Simulation summary

Crystal  Space group  Case  Method  Remark  Result
NiW  Pmm2, No. 25  -  LDA  -  average DOS within approximately ±0.2 eV of the Fermi level 0.879 states/eV per atom
ordered PdSn0.5Ge0.5  Pmn21, No. 31  -1% uniaxial strain along [100]  r²SCAN  -  average DOS within approximately ±0.2 eV of the Fermi level 0.233 states/eV per atom; elastic strain energy 0.388 meV per atom; stress along the uniaxial loading direction (positive for tension) -0.563 GPa
SrCaPb2S6  I-42m  -  LDA  doubtful  average DOS within approximately ±0.2 eV of the Fermi level 0.074 states/eV per atom
Ir2PtNiGe4  Pm  -  r²SCAN  -  average DOS within approximately ±0.2 eV of the Fermi level 0.190 states/eV per atom
PdAu2In3  P3m1  -  r²SCAN  doubtful  average DOS within approximately ±0.2 eV of the Fermi level 0.290 states/eV per atom
NaLiMo2O4  C2/m, No. 12  +1.6% biaxial strain in the (100) plane  PBEsol  -  average DOS within approximately ±0.2 eV of the Fermi level 0.120 states/eV per atom; elastic strain energy 6.237 meV per atom; mean in-plane stress (negative in compression) 6.575 GPa
C3Si5  Pm, No. 6  -  r²SCAN  -  average DOS within approximately ±0.2 eV of the Fermi level 0.122 states/eV per atom
beta-Nb2N  -  +1.2% biaxial strain in the (0001) plane  vdW-DF-cx  -  average DOS within approximately ±0.2 eV of the Fermi level 0.399 states/eV per atom